Simulation summary

Formula & Case & Theory & Remark & Mean length of the O-Hf bonds to the surface [Å] & Mean Bader charge of a molecule's largest adsorbed fragment [e] & Change in the cell's dipole moment from the uninhibited surface (positive if its positive end points outward) [e Å] \\
\hline
amorphous HfO₂ surface with an OH density of 6.7 nm⁻² & inhibitor layer of butyltrihydroxysilane (bound by Si(nBu)(OH)3 + OH* → SiC4H11O3* + H2O), 1.19 nm² slab cell, inhibitor loading 0.8 molecules/nm² & r2SCAN+rVV10 & one patch of a glass that a learned potential made; sensitive to the site; some protons have moved & 2.01 & -1.40 & -0.37 \\